Formula; Symmetry; Theory; E_f [eV/atom]
C₁₀H₁₂ClNO₃; P2₁; r2SCAN+rVV10; -0.3
LaIr₄Zn₈; I4/mmm; DFT (r2SCAN); -0.4
Hf3Zr3Sn2; Pmmm; DFT (r2SCAN); -0.3
NaCuHfS₃; P2₁/m; DFT (r2SCAN); -1.4
C₈H₁₆N₂O₂S₂; P2₁/c; r2SCAN+rVV10; -0.3
Pd₅AuIn₂; Pbam; DFT (r2SCAN); -0.5
Y3Rh2Ge3; Cmcm; DFT (r2SCAN); -1.0
YbMn2O5; Pbam; r2SCAN+U; -2.5